Calculated properties

r2SCAN run on Gd3InN in Pm-3m finished: mean phonon frequency (Gd) = 100 cm-1, mean phonon frequency (In) = 99 cm-1, mean phonon frequency (N) = 348 cm-1
r2SCAN run on CsNa₃Li₁₂Ge₄O₁₆ in I4/m finished: mean phonon frequency (Cs) = 89 cm-1, mean phonon frequency (Na) = 145 cm-1, mean phonon frequency (Li) = 416 cm-1, mean phonon frequency (Ge) = 297 cm-1, mean phonon frequency (O) = 421 cm-1
r²SCAN+rVV10 run on tungstenite (WS₂) in P6₃/mmc finished: mean phonon frequency (W) = 177 cm-1, mean phonon frequency (S) = 339 cm-1
r2SCAN run on CuF₃ in P6₃22 finished: mean phonon frequency (Cu) = 279 cm-1, mean phonon frequency (F) = 329 cm-1
r²SCAN+U run on CoMn4O8 in C2/m finished: mean phonon frequency = 404 cm-1, Debye temperature of the mean phonon frequency = 774 K, widest phonon gap = 0 cm-1, zero point energy = 75.1 meV/atom, isochoric specific heat at 298 K = 0.575 J/(g K)
r2SCAN run on AgGe2As3 in Cc finished: mean phonon frequency (Ag) = 96 cm-1, mean phonon frequency (Ge) = 176 cm-1, mean phonon frequency (As) = 169 cm-1
r²SCAN+U run on Fr₂Ti₂O₅ in C2/m finished: mean phonon frequency (Fr) = 56 cm-1, mean phonon frequency (Ti) = 351 cm-1, mean phonon frequency (O) = 395 cm-1
r²SCAN+rVV10 run on SrInAlTe₄ in P4/nbm finished: mean phonon frequency (Sr) = 89 cm-1, mean phonon frequency (In) = 117 cm-1, mean phonon frequency (Al) = 275 cm-1, mean phonon frequency (Te) = 97 cm-1
r2SCAN run on Zn2TaN3 in Cmc21 finished: mean phonon frequency (Zn) = 171 cm-1, mean phonon frequency (Ta) = 181 cm-1, mean phonon frequency (N) = 546 cm-1
r2SCAN run on ScCuSi in P-62m finished: mean phonon frequency (Sc) = 224 cm-1, mean phonon frequency (Cu) = 147 cm-1, mean phonon frequency (Si) = 300 cm-1
r2SCAN run on Sr₂(SeO₄)F₂ in C2/c finished: mean phonon frequency (Sr) = 136 cm-1, mean phonon frequency (Se) = 340 cm-1, mean phonon frequency (O) = 444 cm-1, mean phonon frequency (F) = 248 cm-1
r2SCAN run on K2LiBO3 in C2 finished: mean phonon frequency (K) = 134 cm-1, mean phonon frequency (Li) = 462 cm-1, mean phonon frequency (B) = 881 cm-1, mean phonon frequency (O) = 432 cm-1
r2SCAN run on Be4TeO7 in F-43m finished: mean phonon frequency (Be) = 684 cm-1, mean phonon frequency (Te) = 272 cm-1, mean phonon frequency (O) = 535 cm-1
r²SCAN+U run on Ba₃HfV₂O₉ in C2 finished: mean phonon frequency (Ba) = 117 cm-1, mean phonon frequency (Hf) = 161 cm-1, mean phonon frequency (V) = 300 cm-1, mean phonon frequency (O) = 392 cm-1
r²SCAN+U run on Ba2Mn2O5 in Imma finished: mean phonon frequency = 253 cm-1, Debye temperature of the mean phonon frequency = 485 K, widest phonon gap = 34 cm-1, zero point energy = 47.0 meV/atom, isochoric specific heat at 298 K = 0.418 J/(g K)
r2SCAN run on Ca₆SnO₈ in Fm3̄m finished: mean phonon frequency (Ca) = 234 cm-1, mean phonon frequency (Sn) = 208 cm-1, mean phonon frequency (O) = 381 cm-1
r2SCAN run on BaAu₂P₄ in Fddd finished: mean phonon frequency (Ba) = 64 cm-1, mean phonon frequency (Au) = 84 cm-1, mean phonon frequency (P) = 296 cm-1
r2SCAN run on Cu₄MnSi₂S₇ in C2 finished: mean phonon frequency (Cu) = 116 cm-1, mean phonon frequency (Mn) = 156 cm-1, mean phonon frequency (Si) = 372 cm-1, mean phonon frequency (S) = 283 cm-1
r2SCAN run on Fe₂VAl in Fm3̄m finished: mean phonon frequency = 290 cm-1, Debye temperature of the mean phonon frequency = 557 K, widest phonon gap = 42 cm-1, zero point energy = 54.0 meV/atom, isochoric specific heat at 298 K = 0.445 J/(g K)
r2SCAN run on TlAgS in Pnma finished: mean phonon frequency (Tl) = 42 cm-1, mean phonon frequency (Ag) = 73 cm-1, mean phonon frequency (S) = 188 cm-1
r²SCAN+rVV10 run on Bi2MnS4 in Fd-3m finished: mean phonon frequency (Bi) = 75 cm-1, mean phonon frequency (Mn) = 152 cm-1, mean phonon frequency (S) = 203 cm-1
r2SCAN run on AgScS₂ in P3̄m1 finished: mean phonon frequency (Ag) = 55 cm-1, mean phonon frequency (Sc) = 205 cm-1, mean phonon frequency (S) = 230 cm-1
r2SCAN run on CaSnO₃ in Cmcm finished: mean phonon frequency (Ca) = 223 cm-1, mean phonon frequency (Sn) = 212 cm-1, mean phonon frequency (O) = 430 cm-1
r2SCAN run on MgGaSb in Pnma finished: mean phonon frequency (Mg) = 182 cm-1, mean phonon frequency (Ga) = 81 cm-1, mean phonon frequency (Sb) = 90 cm-1
r²SCAN+U run on monoclinic FeNbO₄ in P2/c finished: mean phonon frequency (Fe) = 238 cm-1, mean phonon frequency (Nb) = 245 cm-1, mean phonon frequency (O) = 443 cm-1
r2SCAN run on C15 NbCo₂ in Fd3̄m finished: mean phonon frequency (Nb) = 144 cm-1, mean phonon frequency (Co) = 221 cm-1
r2SCAN run on Y₄C₇ in P2₁/c finished: mean phonon frequency (Y) = 161 cm-1, mean phonon frequency (C) = 617 cm-1
r2SCAN run on NiMnSe₂ in P3̄m1 finished: mean phonon frequency (Ni) = 148 cm-1, mean phonon frequency (Mn) = 140 cm-1, mean phonon frequency (Se) = 145 cm-1
r2SCAN run on K₂SrP₂O₆ in C2/m finished: mean phonon frequency (K) = 118 cm-1, mean phonon frequency (Sr) = 149 cm-1, mean phonon frequency (P) = 601 cm-1, mean phonon frequency (O) = 449 cm-1
r²SCAN+rVV10 run on Ag3SbSe2S2 in C2 finished: mean phonon frequency (Ag) = 74 cm-1, mean phonon frequency (Sb) = 146 cm-1, mean phonon frequency (Se) = 135 cm-1, mean phonon frequency (S) = 234 cm-1
r²SCAN+U run on ZnMn₂O₆ in P3̄1m finished: mean phonon frequency = 365 cm-1, Debye temperature of the mean phonon frequency = 700 K, widest phonon gap = 45 cm-1, zero point energy = 67.9 meV/atom, isochoric specific heat at 298 K = 0.628 J/(g K)
r2SCAN run on Ca2BiZrO6 in R3 finished: mean phonon frequency (Ca) = 222 cm-1, mean phonon frequency (Bi) = 125 cm-1, mean phonon frequency (Zr) = 214 cm-1, mean phonon frequency (O) = 356 cm-1